Simulation summary

MACE-MPA-0 (machine-learned potential) run on K2Al2ZrO6 [R-3m] finished: highest Γ-point phonon frequency of the simulation cell = 864.9 cm^-1
GFN1-xTB (tight binding) run on PbSn2Ge8Si3 [Cm] finished: highest Γ-point phonon frequency of the simulation cell = 419.1 cm^-1
PET-OMat-S (machine-learned potential) run on Al3GaSb4 [P-43m] finished: highest Γ-point phonon frequency of the simulation cell = 321.2 cm^-1, E_mix (ref. GaSb and AlSb, both F-43m) = 1.721 meV per atom
r²SCAN run on BaCaZnN2 [Cmcm] finished: highest Γ-point phonon frequency of the simulation cell = 693.8 cm^-1